Simulation summary

1. TcAl4 [Cm]: r2SCAN stiffness matrix element C46 2.3 GPa
2. BaCuBiP [P4/nmm]: r2SCAN+rVV10 N(E_F) with SOC 0.42 per eV per atom
3. intermetallic NbFe9Al2 [P4/mmm, tetragonal]: r2SCAN μ_0M 1.54 T, spin polarization of the density of states at the Fermi level -21 %
4. gold aluminum telluride (AuAlTe2) [P1, triclinic]: r2SCAN+rVV10 mean Bader basin volume V_Bader of Au 29.0 Å^3, mean Bader basin volume V_Bader of Al 7.8 Å^3, mean Bader basin volume V_Bader of Te 42.7 Å^3
5. Na3SbTe3 [P213, cubic]: r2SCAN+rVV10 stiffness matrix element C11 30.2 GPa, stiffness matrix element C12 12.6 GPa, stiffness matrix element C44 10.3 GPa
6. ordered K0.5Li0.5AgI2 [I222, orthorhombic]: r2SCAN+rVV10 ⟨q_Bader⟩(K) 0.84 e, ⟨q_Bader⟩(Li) 0.89 e, ⟨q_Bader⟩(Ag) 0.32 e, ⟨q_Bader⟩(I) -0.59 e
7. Ca3Ag3Zn2 [Cmcm]: r2SCAN width of the photon-energy range with hyperbolic dispersion 0.00 eV, mean interband ε″ (800–2500 nm) 45
8. gallium(III) phosphate [C2221, orthorhombic]: r2SCAN zz component of the Ga electric-field-gradient tensor in its principal axis system -1.60 ×10²¹ V/m², Ga-site field-gradient asymmetry parameter 0.45, magnitude of e²qQ/h at the Ga site 6.63 MHz, highest NQR transition frequency for Ga 3.42 MHz, zz component of the P electric-field-gradient tensor in its principal axis system 0.53 ×10²¹ V/m², P-site field-gradient asymmetry parameter 0.89
9. potassium silver selenide (K3AgSe2) [R-3c, rhombohedral]: HSE06 calculated minimum direct band gap 3.15 eV, calculated E_g^SOC 2.91 eV
10. thallium lead indium chloride (Tl2PbIn2Cl6) [C2/m, monoclinic]: r2SCAN+rVV10 shifted to the HSE06 gap calculated absorption onset relative to the band gap 0.45 eV, lowest photon energy with direct absorption coefficient α_dir ≥ 10 μm⁻¹ 3.42 eV, direct optical absorption coefficient α at λ = 589 nm 0.00 per μm, η_max of an ideal 0.5 μm thick solar cell (direct transitions only) 3.1 %
11. ytterbium cobalt germanide (YbCo6Ge6) [P6/mmm, hexagonal]: r2SCAN resistivity–mean free path product along the worst axis 24.1 ×10⁻¹⁶ Ω m²
12. Fe2Sr3O4Cl2 [I4/mmm, tetragonal]: r2SCAN+U zz component of the Cl electric-field-gradient tensor in its principal axis system -0.136 ×10²¹ V/m², Cl-site field-gradient asymmetry parameter 0.00, magnitude of e²qQ/h at the Cl site 0.269 MHz, highest NQR transition frequency for Cl 0.135 MHz
13. NiP3 [Im-3]: r2SCAN reflectivity (450 nm) 51 %, reflectivity (550 nm) 52 %, reflectivity (633 nm) 45 %, reflectivity (650 nm) 44 %
14. Ca5Si4 [C2/m]: r2SCAN volume 25 Å³ per atom
15. Au2SbP2 [C2/m, monoclinic]: r2SCAN N(E_F) with SOC 0.02 per eV per atom
16. intermetallic Ni5Cu [Amm2, orthorhombic]: r2SCAN unscreened plasma frequency 6.09 eV, root mean square (RMS) electron velocity on the Fermi surface 3.51 ×10⁵ m/s, ρ_0 × λ 6.58 ×10⁻¹⁶ Ω m², lowest plasma frequency ω_p 5.73 eV, maximum Drude plasma frequency 6.73 eV, ρλ product along the best axis 5.02 ×10⁻¹⁶ Ω m²